DFT results

We ran r2SCAN+rVV10 on ZrP2Se6 (R3) and found that its shear elastic modulus is 12.5 GPa, its tensile modulus is 30.4 GPa, its Poisson's ratio is 0.21, its ρ is 4.26 g/cm³, its hydrostatic bulk modulus is 16.0 GPa and its universal elastic anisotropy (A_U) is 1.5. When ScMo2B2 (P4/mbm) is calculated with r2SCAN, the shear elastic modulus is 173 GPa, the tensile modulus is 415 GPa, the Poisson's ratio is 0.20, the ρ is 7.22 g/cm³, the hydrostatic bulk modulus is 229 GPa and the universal elastic anisotropy (A_U) is 0.03. When Ni3Rh3Ir2 (C2/m) is calculated with r2SCAN, the shear elastic modulus is 130 GPa, the tensile modulus is 336 GPa, the Poisson's ratio is 0.29, the ρ is 14.1 g/cm³, the hydrostatic bulk modulus is 265 GPa and the universal elastic anisotropy (A_U) is 0.48. When CaLaSn (I4/mmm) is calculated with r2SCAN, the shear elastic modulus is 30.6 GPa, the tensile modulus is 74.5 GPa, the Poisson's ratio is 0.22, the ρ is 4.93 g/cm³, the hydrostatic bulk modulus is 43.9 GPa and the universal elastic anisotropy (A_U) is 0.40. We ran r2SCAN on CaMnOSe (Cmc21) and found that its shear elastic modulus is 30.2 GPa, its tensile modulus is 78.5 GPa, its Poisson's ratio is 0.30, its ρ is 4.04 g/cm³, its hydrostatic bulk modulus is 65.0 GPa and its universal elastic anisotropy (A_U) is 0.41. We ran r2SCAN on Ti3RhPtIn3 (P-6) and found that its shear elastic modulus is 60.0 GPa, its tensile modulus is 157 GPa, its Poisson's ratio is 0.30, its ρ is 9.15 g/cm³, its hydrostatic bulk modulus is 133 GPa and its universal elastic anisotropy (A_U) is 0.04. When TaNbB2 (Amm2) is calculated with r2SCAN, the shear elastic modulus is 220 GPa, the tensile modulus is 525 GPa, the Poisson's ratio is 0.19, the ρ is 10.8 g/cm³, the hydrostatic bulk modulus is 287 GPa and the universal elastic anisotropy (A_U) is 0.09. When TaSb3S8 (R-3m) is calculated with r2SCAN+rVV10, the shear elastic modulus is 20.6 GPa, the tensile modulus is 51.8 GPa, the Poisson's ratio is 0.25, the ρ is 4.70 g/cm³, the hydrostatic bulk modulus is 26.6 GPa and the universal elastic anisotropy (A_U) is 4.9.